Simulation summary

When an O atom (neighbours Zn at 2.09 Å (which has 5 O), Ga at 2.11 Å (5 O), In at 2.14 Å (5 O), In at 2.18 Å (5 O)) in amorphous InGaZnO4 (pristine, quenched model 2, 1 eV broadening, energies calibrated against the measured ZnO peak) is calculated with r2SCAN with a full core hole (remark: such values missed their lab check; a learned potential made the glass), the O K-edge XAS peak position (5th of 5 peaks) is 545.5 eV.